{"formula": "HfTi2InC", "sg": "#123", "xc": "DFT-r2SCAN", "colour CIELAB (L*)": 76, "colour CIELAB (a*)": -1, "colour CIELAB (b*)": -6, "colour CIELAB (C*)": 6}
{"formula": "Ti3Ir2Ge3", "sg": "P-62m", "xc": "DFT-r2SCAN", "colour CIELAB (L*)": 79, "colour CIELAB (a*)": -2, "colour CIELAB (b*)": 1, "colour CIELAB (C*)": 2}
{"formula": "TaFe4Ga", "sg": "F-43m", "xc": "DFT-r2SCAN", "colour CIELAB (L*)": 79, "colour CIELAB (a*)": -4, "colour CIELAB (b*)": 4, "colour CIELAB (C*)": 5}
{"formula": "Sc6PTe3S2", "sg": "#12", "xc": "DFT-r2SCAN", "colour CIELAB (L*)": 66, "colour CIELAB (a*)": 4, "colour CIELAB (b*)": 14, "colour CIELAB (C*)": 15}
{"formula": "Ca2AgZn3Ge4", "sg": "#115", "xc": "DFT-r2SCAN", "colour CIELAB (L*)": 75, "colour CIELAB (a*)": 5, "colour CIELAB (b*)": -2, "colour CIELAB (C*)": 6}
{"formula": "SmScGe", "sg": "I4/mmm", "xc": "DFT-r2SCAN", "colour CIELAB (L*)": 75, "colour CIELAB (a*)": 2, "colour CIELAB (b*)": 4, "colour CIELAB (C*)": 5}
{"formula": "MgZr2Ti", "sg": "#123", "xc": "DFT-r2SCAN", "colour CIELAB (L*)": 83, "colour CIELAB (a*)": 0.00, "colour CIELAB (b*)": 0.00, "colour CIELAB (C*)": 0.00}
{"formula": "Ba2CuSi", "sg": "#38", "xc": "DFT-r2SCAN", "colour CIELAB (L*)": 72, "colour CIELAB (a*)": 0.00, "colour CIELAB (b*)": 0.00, "colour CIELAB (C*)": 0.00}
{"formula": "Y2Rh3Ga", "sg": "#166", "xc": "DFT-r2SCAN", "colour CIELAB (L*)": 81, "colour CIELAB (a*)": 0.00, "colour CIELAB (b*)": -2, "colour CIELAB (C*)": 2}
{"formula": "Hf3PdCu2Al3", "sg": "P-62m", "xc": "DFT-r2SCAN", "colour CIELAB (L*)": 77, "colour CIELAB (a*)": 0.00, "colour CIELAB (b*)": 1, "colour CIELAB (C*)": 1}
{"formula": "La3Ir2Si2", "sg": "Cmcm", "xc": "DFT-r2SCAN", "colour CIELAB (L*)": 73, "colour CIELAB (a*)": 2, "colour CIELAB (b*)": -1, "colour CIELAB (C*)": 2}
{"formula": "Ti2Co2CuAl5", "sg": "P4/mbm", "xc": "DFT-r2SCAN", "colour CIELAB (L*)": 78, "colour CIELAB (a*)": 5, "colour CIELAB (b*)": 2, "colour CIELAB (C*)": 5}
{"formula": "Sc3Ru3GeAs2", "sg": "P-62m", "xc": "DFT-r2SCAN", "colour CIELAB (L*)": 74, "colour CIELAB (a*)": 1, "colour CIELAB (b*)": -2, "colour CIELAB (C*)": 2}
{"formula": "Sr3Ta2O2N4", "sg": "#139", "xc": "DFT-r2SCAN", "colour CIELAB (L*)": 55, "colour CIELAB (a*)": 2, "colour CIELAB (b*)": -6, "colour CIELAB (C*)": 7}
{"formula": "PdAuGa4", "sg": "P4/mmm", "xc": "DFT-r2SCAN", "colour CIELAB (L*)": 81, "colour CIELAB (a*)": 10, "colour CIELAB (b*)": -5, "colour CIELAB (C*)": 11}
{"formula": "ZrZnAl2", "sg": "P4/mmm", "xc": "DFT-r2SCAN", "colour CIELAB (L*)": 76, "colour CIELAB (a*)": -3, "colour CIELAB (b*)": -2, "colour CIELAB (C*)": 3}
{"formula": "ScPd4Au", "sg": "#65", "xc": "DFT-r2SCAN", "colour CIELAB (L*)": 80, "colour CIELAB (a*)": -3, "colour CIELAB (b*)": -1, "colour CIELAB (C*)": 3}
{"formula": "WNi12Ge3", "sg": "#123", "xc": "DFT-r2SCAN", "colour CIELAB (L*)": 83, "colour CIELAB (a*)": 1, "colour CIELAB (b*)": 4, "colour CIELAB (C*)": 4}
{"formula": "V6ReOs", "sg": "#123", "xc": "DFT-r2SCAN", "colour CIELAB (L*)": 80, "colour CIELAB (a*)": -1, "colour CIELAB (b*)": 3, "colour CIELAB (C*)": 3}
{"formula": "Y6BiTe5", "sg": "C2/m", "xc": "r²SCAN+rVV10", "colour CIELAB (L*)": 48, "colour CIELAB (a*)": 5, "colour CIELAB (b*)": -14, "colour CIELAB (C*)": 15}
{"formula": "Yb4As3", "sg": "I-43d", "xc": "DFT-r2SCAN", "colour CIELAB (L*)": 60, "colour CIELAB (a*)": 6, "colour CIELAB (b*)": -15, "colour CIELAB (C*)": 17}
{"formula": "FeCo2InC", "sg": "#123", "xc": "DFT-r2SCAN", "colour CIELAB (L*)": 75, "colour CIELAB (a*)": -2, "colour CIELAB (b*)": 11, "colour CIELAB (C*)": 12}
{"formula": "Y2Ti2Ge2N", "sg": "I4/mmm", "xc": "DFT-r2SCAN", "colour CIELAB (L*)": 75, "colour CIELAB (a*)": -4, "colour CIELAB (b*)": 4, "colour CIELAB (C*)": 6}
{"formula": "Cu2SnSe2S", "sg": "Cmc21", "xc": "DFT-r2SCAN", "colour CIELAB (L*)": 61, "colour CIELAB (a*)": 8, "colour CIELAB (b*)": 3, "colour CIELAB (C*)": 9}